Computed values

## amorphous InGaZnO4, Ga atom (bonded to 4 O; 2.69 Å from the defect) at interstitial H (charge +1; as a hydroxyl; nearest metals Zn at 2.3 Å, Zn at 2.4 Å, Zn at 2.5 Å, In at 2.5 Å and In at 2.7 Å)
r²SCAN results
remark: such values missed their lab check; a learned potential made the glass
NQCC C_Q for Ga-71: 16.5 MHz
asymmetry parameter of the nuclear quadrupole interaction: 0.46

## amorphous oxide of In and Ga in the atomic ratio 3:1, Ga atom (bonded to 4 O; 2.40 Å from the defect) at an O vacancy (charge +2; the missing O was bonded to 2 In and 1 Ga; nearest metals In at 2.1 Å, Ga at 2.4 Å, In at 2.8 Å, In at 3.1 Å and In at 3.5 Å)
LAK on r²SCAN geometries results
remark: such values missed their lab check; a learned potential made the glass; includes a lasting rearrangement of the glass
NQCC C_Q for Ga-71: 18.1 MHz

## amorphous 1:2:1 indium-gallium-zinc oxide, Ga atom (bonded to 4 O; 2.43 Å from the defect) at interstitial H (charge -1; as H on metal; nearest metals Ga at 1.6 Å, Ga at 2.4 Å, Ga at 2.7 Å, Ga at 2.8 Å and Zn at 3.4 Å)
LAK on r²SCAN geometries results
remark: such values missed their lab check; a learned potential made the glass; usually not the lowest form at this charge
NQCC C_Q for Ga-71: 20.5 MHz

## amorphous-phase Ga2O3, Ga atom (bonded to 4 O; to 5 O without the defect; 2.43 Å from the defect) at interstitial H (charge +1; as a hydroxyl; nearest metals Ga at 2.4 Å, Ga at 2.5 Å, Ga at 2.6 Å, Ga at 2.7 Å and Ga at 3.2 Å)
HSE06 on r²SCAN geometries results
remark: such values missed their lab check; a learned potential made the glass
NQCC C_Q for Ga-71: 12.9 MHz